Computed values

With PBE, we obtain for Na$_2$CrO$_2$F [#186] an atomic volume of 11 A^3/atom.